formula	space group	system	method	remark	result
Y$_{2}$Ag$_{4}$In$_{3}$	P$\bar{3}$m1	-	r²SCAN	-	N(E) within ~0.2 eV of E$_{F}$ 0.306 states/eV per atom
Ba3SrAu2O	C2/m	+1% uniaxial strain along [010]	PBEsol	doubtful: it relaxed to a cell whose proportions differ from the given one's by over 8%	cell volume per atom 31.2 Å³/atom
SnGe$_{2}$STe$_{2}$	P$\bar{3}$m1	-	PET-MAD-S 1.6 (machine-learned potential)	-	cell volume per atom 26.0 Å³/atom
C7H6BrN3O4S2	P1	-	r2SCAN+D3(BJ)-ATM	-	formation enthalpy -0.35 eV per atom
SrCa2Cu9	R-3m	-	PBEsol	-	cell volume per atom 15.8 Å³/atom
In$_{2}$MoWN$_{6}$	R3	-	LDA	-	theoretical direct band gap 1.781 eV
Ba2Ca2Hg4BiSb3	Cm	-	N12	-	N(E) within ~0.4 eV of E$_{F}$ 0.360 states/eV per atom
Zn$_{2}$SeS	Pmc2$_{1}$	-	PBEsol	-	cell volume per atom 20.8 Å³/atom
CoPtNi$_{2}$Si$_{4}$	I4mm	+2.4% (001) biaxial strain	PBEsol	-	cell volume per atom 12.1 Å³/atom
lanthanum lutetium oxide	P3m1	+1.6% (11$\bar{2}$0) biaxial strain, out-of-plane dimension fixed	vdW-DF-C09	-	directional harmonic mean hole mass ⟨1/m$_{h}$*⟩⁻¹ 1.099 m_e
stannite-type Ag2ZnGeS4	-	-	PET-OMAD-S (machine-learned potential)	-	lowest ω$_{opt}$(Γ) (< 0 if imaginary) 51.96 cm-1
V$_{7}$Ru	I4/mmm	-	PBEsol	-	cell volume per atom 12.9 Å³/atom
Cr$_{3}$Co	Pm$\bar{3}$n	-0.8% strain applied along the [001] axis	MEAM (force field)	-	strain energy 0.932 meV/atom; uniaxial stress (+ tensile, − compressive) -3.087 GPa
cubic perovskite BaNpO$_{3}$	-	-	SevenNet-l3i5 (machine-learned potential)	-	bulk elastic modulus 119 GPa
Pb3HgTe4	C2/c	P1 order with 42% unlike pairs	PET-OMat-S (machine-learned potential)	-	bulk elastic modulus 22 GPa
IrPdNi4Ge4Si2	I4mm, #107	+1.6% (100) biaxial strain	SOGGA	-	N(E) within ~0.4 eV of E$_{F}$ 0.491 states/eV per atom